Simulation summary

Within DFT-PBEsol, HfZrTi2O8 in C222, no. 21 is found to have a ΔE_mix vs. C222 HfTi3O8 and C222 HfZr3O8 of 17.73 meV per atom.